Calculations on cesium indium thorium bromide (CsInThBr$_6$) (P$\bar{3}$1c, trigonal) with r2SCAN+rVV10 yield a nearest neighbours (Th–Br) of 2.84 Å, a nearest neighbours (In–Br) of 3.30 Å and a nearest neighbours (Cs–Br) of 3.63 Å.

With r²SCAN, we obtain for BaRuIrB2 (I-4m2) a bulk modulus of 97 GPa.

Calculations on the Mg-Ag-In compound Mg$_3$Ag$_2$In (P4/mmm, tetragonal) with r²SCAN yield a plasma frequency of 7.71 eV, a rms Fermi velocity of 12.3 ×10⁵ m/s, a resistivity times mean free path of 10.6 ×10⁻¹⁶ Ω m², a lowest plasma frequency of 7.60 eV, a highest plasma frequency of 7.77 eV and a resistivity times mean free path along best axis of 10.5 ×10⁻¹⁶ Ω m².

With r²SCAN, we obtain for RbAlH2 (Pnma) a mean Bader basin volume (Rb) of 29.8 Å³, a mean Bader basin volume (Al) of 19.9 Å³ and a mean Bader basin volume (H) of 17.1 Å³.

Calculations on Ba$_2$CmF$_8$ (C2/m, monoclinic) with r²SCAN yield a net moment of 6 μB per formula unit and a magnetisation of 0.41 T.

With r2SCAN shifted to the HSE06 gap, we obtain for CaCu$_2$Si$_8$O$_{20}$ (P$\bar{4}$2$_1$c, tetragonal) a refractive index at 589 nm (across c) of 1.83 and a refractive index at 589 nm (along c) of 1.57.

Calculations on Ni7Cu (Fm-3m) with r²SCAN yield a unscreened plasma energy of free electrons of 6.71 eV, a lowest plasmon of 5.00 eV, a plasmonic quality −ε1/ε2 at 633 nm of 0.62, a sunlight absorbed by an opaque piece of 27 %, a daylight through a 10 nm film of 21 % and a mean interband ε2 from 800 to 2500 nm of 32.

With r²SCAN, we obtain for SrCa2Au2 (P4/mbm) a resistivity times mean free path along worst axis of 23.0 ×10⁻¹⁶ Ω m².

Calculations on the Fe-Co compound Fe$_3$Co (P4/nmm, tetragonal) with r²SCAN yield a wavelength (dip in reflectance) of 490 nm and a reflectance (dip in reflectance) of 51 %.

With r²SCAN, we obtain for the Ti-Rh-Al compound Ti$_{13}$Rh$_8$Al$_9$ (R3m, rhombohedral) a net moment of 0.0 μB/atom.

Calculations on Mg3ZnBr8 (R-3m) with r2SCAN+rVV10 yield an electron density of states mass of 0.42 m_e, an effective density of conduction states at 300 K of 6.8e+18 per cm³, a distance to the next conduction band of 1.54 eV, a hole mass of 2.8 m_e, a hole density of states mass of 9.1 m_e and an effective density of valence states at 300 K of 6.9e+20 per cm³.

With r²SCAN, we obtain for NiPd2Sn4 (R-3m) a states at the Fermi level per eV per atom of its element (Ni 3d) of 0.43, a states at the Fermi level per eV per atom of its element (Pd 4d) of 0.17, a states at the Fermi level per eV per atom of its element (Sn 5s) of 0.058 and a states at the Fermi level per eV per atom of its element (Sn 5p) of 0.30.